DFT results

LaFeF$_{6}$(001) surface (Fm$\bar{3}$m, cubic), film thickness 4.3 Å / MACE-MPA-0 (machine-learned potential) / γ$_{surf}$ 0.8 J m⁻²
ordered Ga$_{0.2}$Al$_{0.8}$P$_{0.4}$As$_{0.6}$ (Imm2, orthorhombic), neutral point defect V$_{Al}$ (site 2 of 4), 30-atom supercell / r2SCAN / total magnetic moment per cell 2.965 μ_B / largest single-site spin moment (m$_{max}$) 0.286 μ_B
BaCaAg2Zn2 (P-3m1), (11-20) surface, 9.3 Å film / HSEsol+SOC / workfunction 3.0 eV
Y$_{2}$VAsO$_{8}$(100) surface (I$\bar{4}$m2, tetragonal), film thickness 7.1 Å / r2SCAN / IP 7.7 eV
SnZnSSe (R3m, rhombohedral), 2D sheet, 1L / rev-vdW-DF2 / average nearest-neighbor distance 2.500 Å / separation of the outermost nuclei along the surface normal 4.911 Å / a 3.889 Å
AgAl$_{3}$(010) surface (Pmmn, orthorhombic), film thickness 8.0 Å / HSE06 / computed E$_{gap}$ 0.0 eV
Sc4IrBi2(101) surface (I4/mcm, No. 140), t_film = 12.3 Å / r2SCAN / average nearest-neighbor distance 2.736 Å / film thickness measured between the outermost atomic centers 11.05 Å / minimum interatomic distance 2.460 Å
V$_{8}$O (P4$_{2}$/mnm, tetragonal) / r2SCAN / DOS near E$_{F}$ (about ±0.4 eV) 0.877 states/eV per atom / polycrystalline shear modulus in the Voigt-Reuss-Hill approximation 69.68 GPa / Hill Young's modulus E$_{H}$ 188.2 GPa / C$_{11}$ 310.2 GPa / C$_{12}$ 169.8 GPa / C$_{13}$ 149.8 GPa
LiCO$_{2}$ (P2$_{1}$/c, monoclinic), neutral point defect V$_{C}$, 32-atom supercell / HSE06 / computed largest spacing between adjacent energy levels near the Fermi level 4.411 eV / computed occupied-unoccupied gap 4.411 eV
In$_{2}$Al$_{2}$NAs$_{3}$ (Amm2, orthorhombic) / LDA / DOS near E$_{F}$ (about ±0.4 eV) 0.186 states/eV per atom
NbRh (P4/mmm), (101) surface, 11.4 Å film / TM (remark: doubtful: the cells may differ in a second way, such as a distortion that only some of them made, so their differences needn't come from the stated change) / workfunction 4.3 eV
Ca$_{2}$CoCuN$_{2}$ (Pmmm, orthorhombic) / PBE0 / computed largest spacing between adjacent energy levels near the Fermi level 2.053 eV / computed occupied-unoccupied gap 2.053 eV / largest single-site spin moment (m$_{max}$) 1.737 μ_B
CoNi$_{5}$(110) surface (P4/mmm, tetragonal), film thickness 5.2 Å / r2SCAN+SOC / computed E$_{gap}$ 0.0 eV
ordered Zn$_{0.25}$Hg$_{0.75}$S (P6$_{3}$mc, hexagonal) / LDA (remark: doubtful: it includes the strain energy of another functional's geometry) / ΔH$_{f}$ -0.4 eV atom⁻¹
Pd3PtS8 (C2/m) / PBEsol / atomic volume 17 Å³ per atom
SrBi2O4 (C2/m) / vdW-DF-cx / computed largest spacing between adjacent energy levels near the Fermi level 2.813 eV / computed occupied-unoccupied gap 2.813 eV
Ge$_{2}$C (I$\bar{4}$m2, tetragonal) / r2SCAN / a 3.481 Å / unit-cell parameter c 14.94 Å
ordered In$_{0.25}$Ga$_{0.375}$Al$_{0.375}$N (R3m, rhombohedral) / SevenNet-l3i5 (machine-learned potential) / C$_{44}$ 85.49 GPa / Hill-averaged Poisson ratio 0.317
Mg$_{6}$ZnIn$_{2}$(10$\bar{1}$0) surface (P$\bar{6}$2m, hexagonal), film thickness 14.0 Å / r2SCAN / DOS near E$_{F}$ (about ±0.2 eV) 0.403 states/eV per atom
Ta$_{5}$Ni$_{8}$(10$\bar{1}$1) surface (R$\bar{3}$m, rhombohedral), film thickness 8.1 Å / PBEsol / γ$_{surf}$ 2.8 J m⁻²
Ra$_{2}$ZrSnO$_{6}$ (Fm$\bar{3}$m, cubic), neutral point defect V$_{Zr}$, 40-atom supercell / HSE12 / total magnetic moment per cell 4 μ_B / largest single-site spin moment (m$_{max}$) 0.311 μ_B
RbVOBr4 (C2), neutral H interstitial, 28-atom cell / r2SCAN+D3(BJ) / largest host-atom relaxation distance 0.385 Å
VMoO$_{5}$ (P4/n, tetragonal), point defect Fe$_{Mo}$, substitution level 1/4 / v2-sregTM / DOS near E$_{F}$ (about ±0.4 eV) 0.105 states/eV per atom / spin polarization P close to the Fermi level -63.42 % / total magnetic moment per cell 3.999 μ_B / largest single-site spin moment (m$_{max}$) 3.610 μ_B
InBiTe$_{2}$ (R3m, rhombohedral) / SevenNet-0 (machine-learned potential) / bulk elastic modulus 28 GPa